Compound  Symmetry  System  Theory  Remark  Result
NbSn2Te2  I4/mmm, No. 139  -  LDA  -  density of states within about 0.2 eV of the Fermi level 0.579 states/eV per atom
SnGe  C2/m, No. 12  -  LDA  -  density of states within about 0.2 eV of the Fermi level 0.423 states/eV per atom; mean Fermi velocity 10.00 10⁵ m/s; Drude plasma energy (mean over directions) 8.575 eV; resistivity times mean free path, ρλ (mean over directions) 8.548 10⁻¹⁶ Ω m²
InZnAgMn  P4mm, No. 99  -2.25% [110] uniaxial strain, lateral dimensions fixed  LDA  doubtful  density of states within about 0.2 eV of the Fermi level 0.489 states/eV per atom; spin polarisation near the Fermi level -40.79 %
SnAg2CuSe4  I-4, No. 82  -  TASK  -  density of states within about 0.2 eV of the Fermi level 0.558 states/eV per atom
CoLaP  I4_1md, No. 109  using the LaRhP cell parameters  r²SCAN  -  density of states within about 0.2 eV of the Fermi level 0.300 states/eV per atom; spin polarisation near the Fermi level -19.20 %; largest spin moment on one atom 1.485 μB
D019 Al3Ti  -  -  PBEsol  -  density of states within about 0.2 eV of the Fermi level 0.618 states/eV per atom
SnCdAu2S3Te  Cm, No. 8  -  r²SCAN  -  density of states within about 0.2 eV of the Fermi level 0.038 states/eV per atom
In3Ir2Sc3  P-62m, No. 189  using the Ti3Ir2In3 cell parameters  MS2  -  density of states within about 0.2 eV of the Fermi level 0.583 states/eV per atom